Simulation summary

With r2SCAN+rVV10, we obtain for β-TeO2 a theoretical density of 5.79 g/cc, an energy above the convex hull of competing phases of 6 meV/atom and an atomisation energy per atom of 3.83 eV/atom. In the lab, it shows a density of 5.9 g/cm³ (tellurite). In the lab, TeO2 (P41212) shows a cohesive energy of 241.8 kcal/mol. With DFT-r2SCAN, we obtain for ZnBeGe2N4 (Pc, #7) a theoretical density of 5.59 g/cc, an energy above the convex hull of competing phases of 23 meV/atom and an atomisation energy per atom of 4.55 eV/atom. Calculations on ZrTi3Ge2 (I4mm) with DFT-r2SCAN yield a theoretical density of 6.06 g/cc, an energy above the convex hull of competing phases of 34 meV/atom, an atomisation energy per atom of 5.30 eV/atom and an electronic density of states at the Fermi level N(EF) of 0.55 per eV per atom. With DFT-PBEsol, we obtain for Hg4CdSe5 (mercury cadmium selenide) (I-4m2, #119) a theoretical density of 7.58 g/cc, an energy above the convex hull of competing phases of 2 meV/atom and an electronic density of states at the Fermi level N(EF) of 0.01 per eV per atom. Calculations on Nd3B2N4 (Immm, #71) with DFT-r2SCAN yield a theoretical density of 7.01 g/cc, an energy above the convex hull of competing phases of -9 meV/atom and an electronic density of states at the Fermi level N(EF) of 0.11 per eV per atom. In experiments on it, the density is 7.13 g/cm³ (orthorhombic, calculated from X-ray cell). With r2SCAN+rVV10, we obtain for Sb4Te2Se (R-3m, #166) a theoretical density of 6.28 g/cc, an energy above the convex hull of competing phases of 4 meV/atom, an atomisation energy per atom of 2.83 eV/atom and an electronic density of states at the Fermi level N(EF) of 0.04 per eV per atom. Calculations on SnIrSe (tin iridium selenide) (Pbca, #61) with optB86b-vdW yield a theoretical density of 10.69 g/cc and an energy above the convex hull of competing phases of 26 meV/atom. With DFT-r2SCAN, we obtain for CuGaTeS (I212121) a theoretical density of 5.35 g/cc and an atomisation energy per atom of 3.45 eV/atom.